Calculated properties

the aqueous oxidation of the Ge-Ge bond of Ge(OGeH3)2(GeH3)-GeH3 (a cluster model of germanium under its native oxide) by peracetic acid, 3 further explicit waters, etchant at 1 mol/L, multistep oxidation; ωB97M-V/SMD//B3LYP-D4 (remark: this method missed its lab check; probably too high, as this functional overestimates saddles with a long O-O bond); electronic energy of the second transition state relative to the separated reactants (2 Ge-O bonds form, Ge-Ge breaks and O-O breaks) 38.7 kJ/mol